AlCo2Si (space group Fm-3m, no. 225), ↑↓↑↓ spin stacking of (111) planes
functional: DFT-PBEsol
density: 6.708 g/cm³
mean distance to the nearest neighbour: 2.405 Å

AlZnY (space group P63/mmc, no. 194), -3.6% (0001) biaxial strain
functional: DFT-HSE06
remark: doubtful: the average over energy may be far from the value at the Fermi level itself, and can even change the other way
density of states within about 0.2 eV of the Fermi level: 0.413 states/eV per atom

Cs2H2Te (space group C2/c, no. 15), +2% (010) biaxial strain
functional: MS-PBEl
electron effective mass: 0.70 electron masses

NbRhAu (space group I4mm)
functional: WC
theoretical band gap: 0.00 eV

TiSrP2O8 (space group C2/c, no. 15)
functional: DFT-PBEsol
remark: doubtful
electron effective mass: 2.82 electron masses

TiNb2GeC4 (space group P3m1, no. 156), lattice parameters set to Nb2TiSiC4 values
functional: DFT-PBEsol
density of states within about 0.2 eV of the Fermi level: 0.419 states/eV per atom

beta-quartz silica
functional: non-SCC DFTB (tight binding)
energy relative to the P41212 structure: 1.74 meV/atom

Ta3Mg2O8 (space group C2/m, no. 12)
functional: DFT-r2SCAN
mean distance from the Ta site to its 6 nearest neighbours: 2.065 Å